Computed values

Task: estimate the PBE result for a (001) film of Si2C3 (about 8 Å thick, with Ge for the outermost Si).
Answer: N(E) within ~0.2 eV of E$_F$ 0.344 states/eV per atom

Q: What does PBE give for the (100) surface of Co2Cu in I4/mmm (3.8 Å film)?
A: The N(E) within ~0.2 eV of E$_F$ is 1.182 states/eV per atom, the spin polarization near E$_F$ is -72.11 % and the maximum atom-resolved spin moment is 1.907 μ_B.

Task: estimate the BLYP result for a (10$\bar{1}$0)-oriented NiAs-type chromium(II) selenide surface (9.8-Å-thick slab) (remark: not the ground state).
Answer: N(E) within ~0.2 eV of E$_F$ 0.383 states/eV per atom, spin polarization near E$_F$ 65.93 % and maximum atom-resolved spin moment 4.039 μ_B

Task: estimate the WC result for the (0001) surface of 4H-Ag in P63/mmc (11.7 Å film) (remark: doubtful: the k-mesh, or the interpolation on it, may be too coarse).
Answer: N(E) within ~0.2 eV of E$_F$ 0.286 states/eV per atom

Task: estimate the PBEsol result for a (100)-oriented tetragonal RbMnSb surface in No. 129 (11.5-Å-thick slab) (remark: not the ground state).
Answer: N(E) within ~0.2 eV of E$_F$ 0.730 states/eV per atom, spin polarization near E$_F$ -12.00 % and maximum atom-resolved spin moment 3.758 μ_B

Task: estimate the PBEsol result for a (010)-oriented orthorhombic HfTiN$_2$ surface in No. 59 (4.4-Å-thick slab).
Answer: N(E) within ~0.2 eV of E$_F$ 0.480 states/eV per atom

Task: estimate the LDA (VWN) result for a film with its surfaces parallel to the (110) planes of IrAl (thickness ≈ 11 Å, Zr substituted for the outermost Al).
Answer: N(E) within ~0.2 eV of E$_F$ 0.484 states/eV per atom

Task: estimate the LDA result for the (11-20) surface of TiMoNH in R3m (4.4 Å film).
Answer: N(E) within ~0.2 eV of E$_F$ 0.602 states/eV per atom

Task: estimate the PBEsol result for monoclinic CoNiGeSi in No. 11.
Answer: N(E) within ~0.2 eV of E$_F$ 0.397 states/eV per atom

Q: What does PBE give for a (010)-oriented orthorhombic Ta$_3$CN$_2$ surface in No. 38 (4.6-Å-thick slab)?
A: The N(E) within ~0.2 eV of E$_F$ is 1.056 states/eV per atom.

Task: estimate the optB88-vdW result for a two-dimensional crystal of 1T-titanium diselenide (2 layers thick).
Answer: N(E) within ~0.2 eV of E$_F$ 0.226 states/eV per atom

Task: estimate the LDA result for a (100)-oriented tetragonal MoFeGa surface in No. 107 (7.1-Å-thick slab) (remark: doubtful).
Answer: N(E) within ~0.2 eV of E$_F$ 1.075 states/eV per atom